First-principles data

r²SCAN predicts that CuMn2GeO6 (No. 146) has a calculated density of 5.709 g/cm3, a mean distance to the closest neighbouring atom of 1.912 Å, a cell parameter a of 4.983 Å, a lattice parameter c of 13.88 Å and a mean interatomic distance between manganese and its 6 nearest neighbouring atoms of 2.003 Å.